rhombohedral TaLaCa₂O₆ (space group R3̄) / r2SCAN+rVV10 / effective mass of electrons: 0.75 m_e